Computed values

We ran vdW-DF3-opt2 on SnGe$_{7}$ in No. 121 (remark: doubtful: the cell and its end members may not have kept one structure) and found that its energy of mixing from Sn and Ge in the I41/amd structure is 14.54 meV/atom.